First-principles data

compound & space group & system & lab value & functional & result \\
\hline
Ag7MnHfV7F48 & C2/m & - & - & r2SCANh & mass per unit volume 3.80 g/cm³; E_hull (compound itself excluded from the hull) 31 meV/atom \\
tantalum chromium silicide (Ta₄₈CrSi₁₅) & P1 & - & - & DFT (r2SCAN) & mass per unit volume 14.15 g/cm³; E_hull (compound itself excluded from the hull) 21 meV/atom; atomisation energy per atom 7.55 eV/atom; density of states at the Fermi level 0.59 per eV per atom \\
CaMgSi₂N₄ & Pc & - & - & r2SCAN+rVV10 & mass per unit volume 3.19 g/cm³; E_hull (compound itself excluded from the hull) 43 meV/atom; atomisation energy per atom 5.53 eV/atom \\
PbCu₁₂Zn₆Ge₅S₂₄ & P1 & - & - & r2SCANh & mass per unit volume 4.56 g/cm³; E_hull (compound itself excluded from the hull) 38 meV/atom \\
SnTe & P41212 & - & SnTe (Fm-3m): density = 6.48 g/cm³ & rev-vdW-DF2 & mass per unit volume 6.38 g/cm³; E_hull (compound itself excluded from the hull) 33 meV/atom \\
Sr2TaAs3O12 & P-31m & - & - & hybrid DFT (HSE06) & mass per unit volume 5.50 g/cm³; E_hull (compound itself excluded from the hull) 28 meV/atom \\
LiNi4Ga3Rh4O16 & P-4m2 & - & - & DFT (r2SCAN) & mass per unit volume 6.38 g/cm³; E_hull (compound itself excluded from the hull) 29 meV/atom; atomisation energy per atom 4.80 eV/atom; density of states at the Fermi level 0.52 per eV per atom \\
Si₂As₂H₇ & P2₁/c & - & - & DFT (r2SCAN) & mass per unit volume 1.98 g/cm³; E_hull (compound itself excluded from the hull) 68 meV/atom; atomisation energy per atom 2.83 eV/atom \\
Co8(TeO4)(SO4)7 & Pm & - & - & r2SCAN+U & mass per unit volume 4.03 g/cm³ \\
nickel bismuth sulfide (Ni₂₆Bi₁₅S₁₆) & P1 & - & - & r2SCAN+rVV10 & mass per unit volume 8.55 g/cm³; atomisation energy per atom 4.07 eV/atom; density of states at the Fermi level 0.33 per eV per atom \\
potassium lanthanum niobium oxide (KLaNb₄O₁₂) & Amm2 & - & - & DFT (r2SCAN) & mass per unit volume 4.96 g/cm³; E_hull (compound itself excluded from the hull) 33 meV/atom; atomisation energy per atom 6.61 eV/atom \\
rubidium bismuth oxide (RbBi₃O₅) & P2₁/c & - & - & DFT (r2SCAN) & mass per unit volume 7.47 g/cm³; E_hull (compound itself excluded from the hull) 4 meV/atom; atomisation energy per atom 3.80 eV/atom \\
Ti4Fe3Hg2 & I4/mmm & - & - & DFT (r2SCAN) & mass per unit volume 9.01 g/cm³; E_hull (compound itself excluded from the hull) 43 meV/atom; atomisation energy per atom 3.88 eV/atom; density of states at the Fermi level 0.67 per eV per atom \\
sodium lithium fluoride (NaLiF₂) & Pnma & - & - & DFT (r2SCAN) & mass per unit volume 2.75 g/cm³; E_hull (compound itself excluded from the hull) 39 meV/atom; atomisation energy per atom 4.12 eV/atom \\
KCuRh2Se4 & R3m & - & - & r2SCAN+rVV10 & mass per unit volume 6.32 g/cm³; E_hull (compound itself excluded from the hull) 85 meV/atom; atomisation energy per atom 4.00 eV/atom \\
zirconium tin telluride (ZrSn₂Te₄) & Pbam & - & - & r2SCAN+rVV10 & mass per unit volume 5.84 g/cm³; E_hull (compound itself excluded from the hull) 56 meV/atom; atomisation energy per atom 3.83 eV/atom \\
KIr₂O₃(OH) & R3̄m & - & - & DFT (r2SCAN) & mass per unit volume 7.61 g/cm³; atomisation energy per atom 4.47 eV/atom \\
Ta16Au3C8Sb3 & Imm2 & - & - & DFT (r2SCAN) & mass per unit volume 14.42 g/cm³; E_hull (compound itself excluded from the hull) 41 meV/atom; atomisation energy per atom 7.40 eV/atom; density of states at the Fermi level 0.36 per eV per atom \\
Mg₃MnCo₄Ni intermetallic & Imma & - & - & DFT (r2SCAN) & mass per unit volume 5.68 g/cm³; E_hull (compound itself excluded from the hull) 79 meV/atom; atomisation energy per atom 3.56 eV/atom; density of states at the Fermi level 0.54 per eV per atom \\
CrVO4-type VPO4 & Cmcm & - & - & DFT (r2SCAN) & mass per unit volume 3.77 g/cm³; E_hull (compound itself excluded from the hull) -52 meV/atom; atomisation energy per atom 5.79 eV/atom \\
Sc₁₆Ni₁₅ intermetallic & Pm & NM calculation & - & DFT (r2SCAN) & mass per unit volume 5.13 g/cm³; atomisation energy per atom 4.75 eV/atom; density of states at the Fermi level 0.707 per eV per atom \\
Sc₅Ir₃ intermetallic & P4/ncc & - & - & DFT (r2SCAN) & mass per unit volume 8.62 g/cm³; E_hull (compound itself excluded from the hull) 16 meV/atom; atomisation energy per atom 6.09 eV/atom; density of states at the Fermi level 0.77 per eV per atom \\
CaRe₉Ru₅₀ intermetallic & P6̄2m & - & - & DFT (r2SCAN) & mass per unit volume 13.59 g/cm³; E_hull (compound itself excluded from the hull) 49 meV/atom; atomisation energy per atom 6.42 eV/atom; density of states at the Fermi level 0.64 per eV per atom \\
barium titanium oxide (Ba₂Ti₃O₈) & Cmmm & - & Ba2Ti3O8 (phase not stated): density = 5.91 g/cm³ & DFT (r2SCAN) & mass per unit volume 5.68 g/cm³; E_hull (compound itself excluded from the hull) 63 meV/atom; atomisation energy per atom 6.48 eV/atom \\